Crystal	System	Theory	Remark	Result
amorphous ternary oxide containing indium and zinc in a mole ratio of 2 to 1	In atom (bonded to 5 O; 3.42 Å from the defect) at interstitial H (charge -1; as a hydroxyl; nearest metals Zn at 2.5 Å, Zn at 2.6 Å, Zn at 2.6 Å, In at 2.7 Å and In at 2.8 Å)	r²SCAN	such values missed their lab check, which had only other elements; a learned potential made the glass; it may ionize in a larger cell; metals trap two of the electrons, and in HSE06 such forms are almost never as stable as charge +1	¹¹⁵In quadrupole coupling C_Q (eQV_zz/h) -214 MHz; quadrupolar asymmetry parameter η_Q 0.25
amorphous ternary oxide containing indium and zinc in a mole ratio of 5 to 1	In atom (bonded to 5 O at 2.05 to 2.34 Å), defect-free, quenched sample 4	HSE06 on r²SCAN geometries	such values missed their lab check, which had only other elements; a learned potential made the glass	¹¹⁵In quadrupole coupling C_Q (eQV_zz/h) -373 MHz